Simulation summary

According to r2SCAN molecular dynamics, the recoil ejection of F from the surface of fluorinated monoclinic HfO2(-111) surface with 18.3 F atoms per nm² (kick 50° from the outward normal at a random open azimuth to the outermost F, which has 1 F-Hf bond to the surface, 1.31 nm² cell at 0 K, single trajectory after a 11.14 eV recoil) has a gain in potential energy (at 7.96 fs) of 2.47 eV, a gain in potential energy (at 18.35 fs) of 4.80 eV, a gain in potential energy (at 30.29 fs) of 5.92 eV, a gain in potential energy (at 43.11 fs) of 6.27 eV and a gain in potential energy (at 57.76 fs) of 6.49 eV.

According to r2SCAN molecular dynamics, the recoil ejection of SiO3 from the surface of originally bare β-Si3N4(10-10) where 2 N were replaced by 3 O at 6.0 per nm² (29.67 eV outward recoil normal to the surface applied to all of SiO3 including shared ligands, one trajectory, 1 Si-O and 3 O-Si bonds to the surface, Si 2.42 Å below the highest atom, A = 1.32 nm², T = 0 K) has a gain in potential energy (at 78.81 fs) of 22.41 eV, a gain in potential energy (at 117.92 fs) of 21.76 eV, a gain in potential energy (at 119.51 fs) of 21.76 eV, a gain in potential energy (at 127.41 fs) of 21.64 eV and a gain in potential energy (at 164.07 fs) of 21.73 eV.

According to r2SCAN molecular dynamics, one impact of a neutral 35 eV Ar atom on initially bare Si(100), with buckled dimers (p(2×2)), after adding 10.2 Cl per nm² (incident along the normal, aimed at a point 0.1 Å from the middle of the widest gap between the top atoms, on a line that passes 0.29 Å from Cl 1.1 Å below the top and 0.60 Å from Si 3.0 Å below the top, slab at 0 K, depths below the host's highest atom, negative above it) (remark: one trajectory, not a mean) has a gain in potential energy (at 301.5 fs) of 16.30 eV and a gain in potential energy (at 343.5 fs) of 16.20 eV.